First-principles data

r²SCAN gives a Ga atom (bonded to 4 O at 1.87 to 1.92 Å) in amorphous InGaZnO₄ quenched at 270 K/ps (sample 2, generated by quenching, no defect introduced) (remark: such values missed their lab check; a learned potential made the glass) a ⁷¹Ga C_Q of 12.5 MHz and an EFG tensor asymmetry of 0.62.
ωB97X-D3(BJ) gives gaseous Hf(NCO)2⁻ (doublet, anion of: bis(isocyanato)hafnium) a Hf Hirshfeld charge of 0.01 e, a Hirshfeld charge on each isocyanato ligand of -0.50 e, a spin population (Hirshfeld) of the hafnium atom of 0.98 and a Hirshfeld spin population on each isocyanato ligand of 0.01.